Relaxed structures from a DFT study of an O vacancy in amorphous InGaZnO4 of low density (5.24 g/cm³)

They can include metastable forms and reference structures, such as a clean host or a free molecule. Learned potentials proposed many of the starting structures, and made any amorphous part.

A periodic cell (24 Ga, 24 In, 95 O and 24 Zn atoms, charge +2), relaxed in r2SCAN:
167
Lattice="13.4899 0 0 0 13.4899 0 0 0 13.4899" pbc="T T T"
In 7.832 1.542 0.017
O 11.754 0.201 0.059
O 11.897 8.453 0.099
O 10.147 11.202 0.366
O 5.635 1.058 0.457
Zn 8.186 12.06 0.641
Ga 7.638 7.464 0.849
O 7.168 10.464 0.781
O 2.983 2.254 0.924
O 8.833 3.114 0.951
O 7.851 5.656 0.988
O 2.929 6.52 1.248
Zn 1.037 6.675 1.181
O 8.847 0.201 1.265
O 0.828 8.708 1.378
O 10.902 4.642 1.517
In 3.963 0.43 1.587
O 0.331 3.922 1.668
O 5.276 4.281 1.653
O 3.596 10.267 1.829
Zn 10.673 0.394 1.864
Ga 12.523 8.291 1.873
Zn 2.68 8.602 2.103
Ga 10.571 10.892 2.186
Ga 9.848 3.405 2.45
Ga 12.446 4.951 2.432
Ga 7.338 9.949 2.517
In 1.724 2.585 2.574
O 13.036 6.666 2.619
O 7.293 8.042 2.561
In 7.008 4.695 2.663
O 11.497 9.424 2.83
O 10.91 2.002 2.921
In 3.898 5.494 2.852
O 11.297 12.369 2.935
O 9.033 10.3 3.05
O 2.566 0.716 3.092
O 4.731 12.75 3.321
Ga 4.328 10.941 3.385
O 3.802 7.688 3.46
O 8.587 3.939 3.646
O 5.869 9.9 3.598
O 2.767 3.995 3.717
Ga 5.687 7.917 3.67
O 5.811 5.96 3.852
Zn 9.855 8.759 3.949
O 0.351 1.892 3.971
O 12.039 4.303 4.113
Ga 12.128 2.436 4.24
Ga 3.723 0.394 4.459
O 10.302 7.041 4.487
Zn 12.031 12.008 4.62
O 3.234 10.412 4.748
O 4.38 1.945 5.279
Zn 3.453 8.588 5.271
In 11.794 5.957 5.424
Ga 3.224 3.392 5.454
Zn 8.609 3.982 5.527
O 0.194 12.353 5.532
O 5.524 8.008 5.56
O 8.637 9.206 5.724
O 11.963 1.483 5.78
Zn 2.098 11.527 5.837
In 0.621 0.909 5.857
O 3.651 5.09 6.03
O 2.94 13.282 6.005
O 11.373 10.876 6.084
O 6.734 4.114 6.152
In 5.608 5.853 6.206
Zn 9.307 6.946 6.218
O 10.05 5.061 6.334
O 1.804 2.732 6.502
Ga 7.018 8.681 6.469
Zn 1.873 5.841 6.617
O 13.413 5.933 6.636
O 2.388 7.75 6.554
Ga 10.146 9.713 6.772
O 9.105 2.653 6.91
Zn 4.373 0.83 7.009
Zn 10.539 1.436 6.979
O 7.511 6.901 6.985
Zn 13.051 11.171 7.109
O 10.744 8.009 7.154
O 1.379 10.542 7.318
O 6.241 0.77 7.52
In 7.088 2.728 7.671
Ga 1.626 8.831 7.809
O 6.412 9.651 7.864
O 0.618 0.77 7.98
Ga 9.947 4.298 8.041
Ga 1.805 2.137 8.286
O 10.787 0.221 8.416
Zn 12.843 6.546 8.389
O 5.222 6.582 8.416
O 2.224 5.545 8.541
O 9.651 10.267 8.487
O 3.532 1.595 8.559
O 0.065 8.38 8.681
O 8.206 4.43 8.77
O 10.967 5.798 8.768
Zn 10.46 11.912 8.886
Zn 10.382 7.651 9.01
Zn 4.976 9.029 8.983
O 12.455 11.504 8.986
Ga 6.874 0.104 9.103
Zn 12.763 0.064 9.079
In 7.194 6.271 9.097
Ga 3.538 6.65 9.108
O 3.094 8.574 9.133
O 10.858 3.161 9.214
O 5.877 3.202 9.435
O 8.116 1.461 9.51
In 7.845 9.733 9.452
O 7.63 11.994 9.523
O 8.589 7.681 9.746
Ga 4.652 1.958 9.947
O 1.457 2.907 9.928
In 10.18 1.371 10.148
In 12.701 9.763 10.104
O 5.483 0.327 10.32
Zn 11.523 4.627 10.267
O 13.135 5.761 10.331
In 1.537 4.985 10.434
O 6.164 8.858 10.46
In 7.665 3.319 10.618
O 12.155 0.841 10.739
O 11.125 8.392 10.751
O 2.959 6.529 10.919
Zn 2.216 8.432 10.987
O 7.575 5.48 11.144
O 10.046 12.73 11.09
Ga 8.331 12.125 11.205
Zn 9.06 6.768 11.479
O 0.395 8.649 11.48
O 8.44 10.298 11.547
O 3.813 2.028 11.602
Ga 2.018 2.309 11.618
O 9.323 2.516 11.795
O 10.632 5.61 11.835
In 12.393 7.055 11.906
O 12.011 10.769 11.967
O 5.153 11.086 12.234
O 1.681 3.979 12.325
In 5.288 13.166 12.277
Ga 12.575 1.386 12.39
In 6.487 9.501 12.402
O 0.924 1.128 12.493
O 6.66 3.061 12.512
O 4.603 4.942 12.503
In 10.268 9.445 12.522
Ga 11.162 12.288 12.537
O 7.448 13.088 12.47
O 3.289 8.741 12.568
O 12.238 3.174 12.679
In 6.575 5.183 12.92
In 3.928 6.828 12.881
O 1.386 11.117 12.916
Zn 1.501 12.925 12.907
O 8.81 7.998 13.036
In 10.245 3.974 13.082
Zn 0.128 9.713 13.137
Ga 0.18 4.155 13.337
O 13.427 5.953 13.302
O 6.027 7.556 13.322
In 3.404 10.677 13.305
In 4.614 3.024 13.422
O 3.429 12.873 13.36

A periodic cell (24 Ga, 24 In, 95 O and 24 Zn atoms, charge +2), relaxed in HSE06:
167
Lattice="13.4899 0 0 0 13.4899 0 0 0 13.4899" pbc="T T T"
O 11.759 0.183 0.043
In 7.813 1.541 0.034
O 11.902 8.446 0.095
O 10.148 11.193 0.37
O 5.625 1.064 0.457
Zn 8.184 12.061 0.652
Ga 7.618 7.46 0.836
O 7.17 10.462 0.793
O 2.969 2.252 0.927
O 8.852 3.11 0.906
O 7.776 5.649 0.997
O 2.936 6.519 1.248
Zn 1.041 6.678 1.165
O 8.832 0.211 1.273
O 0.827 8.705 1.381
O 10.899 4.631 1.502
In 3.957 0.443 1.594
O 0.34 3.923 1.659
O 5.237 4.212 1.712
O 3.592 10.272 1.831
Zn 10.665 0.385 1.868
Ga 12.524 8.286 1.865
Zn 2.672 8.615 2.12
Ga 10.566 10.883 2.189
Ga 9.826 3.409 2.424
Ga 12.445 4.947 2.406
O 7.262 8.034 2.545
Ga 7.335 9.933 2.522
In 1.728 2.594 2.587
O 13.032 6.659 2.593
In 6.965 4.685 2.671
In 3.884 5.485 2.848
O 11.503 9.422 2.819
O 10.885 2.01 2.91
O 11.291 12.357 2.938
O 9.032 10.282 3.044
O 2.599 0.753 3.115
O 4.731 12.752 3.301
Ga 4.331 10.944 3.383
O 3.797 7.681 3.46
O 8.559 3.931 3.618
O 5.864 9.894 3.596
O 2.754 4.004 3.728
Ga 5.676 7.91 3.671
O 5.786 5.954 3.844
O 0.334 1.88 3.951
Zn 9.885 8.767 3.971
O 12.049 4.298 4.088
Ga 12.116 2.433 4.209
Ga 3.757 0.397 4.468
O 10.344 7.053 4.518
Zn 12.04 11.993 4.623
O 3.226 10.41 4.73
O 4.397 1.948 5.293
Zn 3.447 8.589 5.26
In 11.799 5.913 5.41
Ga 3.236 3.384 5.453
Zn 8.596 3.97 5.509
O 0.2 12.377 5.539
O 5.537 7.99 5.559
O 8.643 9.213 5.737
O 11.945 1.51 5.764
Zn 2.115 11.534 5.849
In 0.572 0.933 5.855
O 3.656 5.078 6.041
O 3.031 13.237 6.009
O 11.38 10.864 6.086
O 6.73 4.12 6.166
In 5.602 5.847 6.213
Zn 9.343 6.96 6.243
O 10.048 5.049 6.319
O 1.814 2.7 6.485
O 2.369 7.769 6.543
Ga 7.025 8.672 6.471
Zn 1.876 5.859 6.624
O 13.402 5.934 6.624
Ga 10.131 9.742 6.8
O 9.085 2.642 6.896
Zn 4.393 0.8 7.025
Zn 10.517 1.418 6.965
O 7.524 6.9 6.983
Zn 13.054 11.166 7.117
O 10.727 8.05 7.201
O 1.385 10.545 7.322
O 6.26 0.769 7.54
In 7.086 2.724 7.665
Ga 1.628 8.836 7.812
O 6.417 9.649 7.856
O 0.613 0.777 7.968
Ga 9.941 4.297 8.025
Ga 1.819 2.123 8.271
O 10.786 0.224 8.415
O 5.242 6.535 8.425
Zn 12.824 6.572 8.366
O 2.237 5.583 8.548
O 9.618 10.308 8.498
O 3.538 1.578 8.568
O 0.066 8.396 8.683
O 8.209 4.419 8.766
O 10.948 5.812 8.751
Zn 10.354 7.658 9.039
Zn 4.964 9.109 8.993
O 12.461 11.491 9.004
Zn 10.472 11.921 8.969
Ga 6.875 0.11 9.127
Zn 12.761 0.069 9.077
In 7.214 6.254 9.075
Ga 3.568 6.657 9.122
O 3.106 8.575 9.13
O 10.865 3.171 9.184
O 5.894 3.177 9.432
O 8.126 1.452 9.523
In 7.832 9.747 9.456
O 7.597 11.993 9.56
O 8.554 7.685 9.764
O 1.477 2.931 9.892
Ga 4.653 1.956 9.953
In 10.188 1.394 10.125
In 12.701 9.753 10.116
Zn 11.519 4.647 10.237
O 5.482 0.333 10.346
O 13.137 5.773 10.32
In 1.535 5.003 10.412
O 6.146 8.95 10.464
In 7.67 3.304 10.611
O 12.138 0.856 10.729
O 11.128 8.39 10.765
O 2.983 6.522 10.926
Zn 2.227 8.422 10.997
O 7.578 5.462 11.13
O 10.049 12.704 11.08
Ga 8.331 12.117 11.223
Zn 9.053 6.756 11.492
O 0.397 8.643 11.474
O 3.807 2.068 11.597
Ga 2.013 2.324 11.582
O 8.442 10.293 11.57
O 9.34 2.537 11.759
O 10.64 5.598 11.828
In 12.396 7.049 11.904
O 12.003 10.754 11.97
O 1.661 3.985 12.288
O 5.142 11.101 12.274
In 5.294 13.165 12.293
O 0.928 1.117 12.425
Ga 12.58 1.37 12.381
In 6.479 9.532 12.409
O 6.658 3.048 12.506
In 10.269 9.43 12.537
Ga 11.157 12.27 12.537
O 7.452 13.09 12.481
O 4.616 4.957 12.569
O 3.293 8.744 12.578
O 12.252 3.15 12.7
In 6.592 5.154 12.89
In 3.947 6.846 12.894
O 1.398 11.122 12.909
Zn 1.534 12.934 12.892
In 10.273 3.954 13.059
O 8.844 7.966 13.066
Zn 0.141 9.712 13.13
Ga 0.187 4.151 13.33
O 13.427 5.945 13.291
O 6.036 7.588 13.288
In 3.397 10.678 13.318
In 4.6 3.026 13.437
O 3.441 12.878 13.379

A periodic cell (24 Ga, 24 In, 96 O and 24 Zn atoms), relaxed in r2SCAN:
168
Lattice="13.4899 0 0 0 13.4899 0 0 0 13.4899" pbc="T T T"
In 7.812 1.55 0.005
O 11.938 8.521 0.035
O 11.799 0.235 0.119
O 5.638 1.052 0.418
O 10.169 11.21 0.42
Zn 8.204 12.061 0.651
O 7.206 10.466 0.765
O 3.02 2.282 0.906
O 7.967 5.621 0.914
O 8.858 3.048 1.007
Ga 8.508 7.347 1.148
O 2.783 6.276 1.221
O 8.845 0.213 1.258
Zn 0.939 6.835 1.258
O 0.947 8.748 1.419
In 3.97 0.435 1.536
O 5.302 4.316 1.623
O 10.895 4.602 1.558
O 0.29 3.889 1.686
O 3.656 10.36 1.811
Zn 10.654 0.417 1.895
Ga 11.871 8.091 1.864
O 10.043 7.729 1.957
Zn 2.66 8.752 2.185
Ga 10.592 10.906 2.251
In 1.738 2.589 2.548
Ga 9.845 3.38 2.502
Ga 12.437 4.953 2.461
O 7.294 7.982 2.487
Ga 7.392 9.877 2.468
In 7.042 4.733 2.591
O 12.893 6.706 2.589
In 3.888 5.48 2.794
O 11.685 9.594 2.923
O 10.898 1.993 3.019
O 11.25 12.427 3.001
O 2.586 0.709 3.053
O 9.032 10.337 3.092
O 4.78 12.782 3.317
O 3.83 7.697 3.372
Ga 4.422 10.961 3.363
Ga 5.724 7.886 3.594
O 5.921 9.873 3.567
O 2.779 3.976 3.72
O 8.581 3.989 3.663
O 5.811 5.931 3.84
Zn 9.854 8.636 3.767
O 0.383 1.864 3.97
O 12.104 4.303 4.159
Ga 12.175 2.44 4.272
Ga 3.738 0.402 4.427
O 10.373 7.042 4.613
Zn 12.032 11.938 4.622
O 3.293 10.401 4.702
Zn 3.502 8.566 5.231
O 4.386 1.941 5.274
Ga 3.224 3.386 5.451
Zn 8.59 3.975 5.546
In 11.819 5.933 5.496
O 5.525 7.987 5.513
O 0.214 12.32 5.51
O 8.621 9.131 5.699
O 12.032 1.542 5.848
Zn 2.136 11.501 5.772
In 0.654 0.88 5.862
O 3.657 5.077 6.04
O 2.936 13.281 5.968
O 6.72 4.088 6.184
In 5.617 5.838 6.165
Zn 9.306 6.939 6.239
O 11.321 10.983 6.216
O 10.046 5.034 6.367
O 1.82 2.707 6.514
O 2.386 7.755 6.504
Ga 7.001 8.664 6.457
Zn 1.893 5.842 6.627
O 13.439 5.909 6.701
Ga 10.133 9.65 6.695
O 9.086 2.634 6.917
Zn 4.379 0.834 6.995
Zn 10.585 1.51 7.017
O 7.491 6.876 6.972
Zn 13.133 11.184 7.112
O 10.793 8 7.162
O 1.448 10.533 7.281
O 6.238 0.767 7.536
In 7.095 2.727 7.724
Ga 1.65 8.82 7.792
O 6.404 9.634 7.857
O 0.629 0.733 7.993
Ga 9.931 4.31 8.077
Ga 1.806 2.11 8.3
O 10.785 0.239 8.423
O 5.208 6.6 8.417
Zn 12.85 6.571 8.431
O 9.614 10.271 8.389
Zn 10.535 11.885 8.422
O 2.243 5.51 8.538
O 3.532 1.559 8.56
O 0.09 8.411 8.691
O 8.19 4.437 8.792
O 10.961 5.8 8.798
O 12.489 11.527 8.946
Zn 10.405 7.674 9.006
Zn 5.008 8.977 9.021
Ga 6.87 0.118 9.13
Zn 12.756 0.073 9.125
In 7.181 6.298 9.091
Ga 3.534 6.628 9.131
O 3.103 8.556 9.118
O 10.851 3.153 9.219
O 8.087 1.497 9.538
O 5.849 3.192 9.461
In 7.855 9.772 9.454
O 7.657 12.023 9.527
O 8.601 7.703 9.688
O 1.463 2.881 9.939
Ga 4.635 1.932 9.964
In 12.682 9.82 10.14
In 10.155 1.372 10.189
O 5.461 0.297 10.332
Zn 11.498 4.622 10.304
O 13.124 5.755 10.338
In 1.519 4.958 10.425
O 6.222 8.854 10.472
O 12.175 0.926 10.74
In 7.612 3.381 10.681
O 11.13 8.395 10.726
O 2.892 6.525 10.906
Zn 2.165 8.433 10.944
O 7.529 5.539 11.12
Ga 8.372 12.153 11.21
O 9.98 12.967 11.311
Zn 9.05 6.791 11.423
O 0.362 8.681 11.481
O 8.503 10.336 11.508
O 3.802 2.041 11.605
Ga 2.015 2.316 11.662
O 9.304 2.583 11.795
O 10.603 5.632 11.859
In 12.395 7.078 11.898
O 11.888 10.845 11.878
O 1.632 3.986 12.326
O 5.203 10.971 12.262
In 5.315 13.059 12.279
Ga 12.57 1.421 12.418
O 0.921 1.128 12.522
O 4.567 4.938 12.451
In 6.566 9.316 12.497
In 10.264 9.48 12.501
O 7.43 13.08 12.476
O 6.697 3.17 12.588
O 3.114 8.719 12.582
Ga 11.136 12.332 12.616
O 12.216 3.212 12.691
In 6.494 5.481 12.923
In 3.775 6.797 12.92
O 8.658 8.061 12.91
O 1.37 11.104 12.866
Zn 1.485 12.905 12.889
In 10.196 3.999 13.125
O 5.782 7.477 13.246
O 13.391 5.995 13.334
Zn 0.27 9.587 13.285
In 3.405 10.636 13.267
O 3.433 12.85 13.319
In 4.668 3.068 13.39
Ga 0.157 4.208 13.365
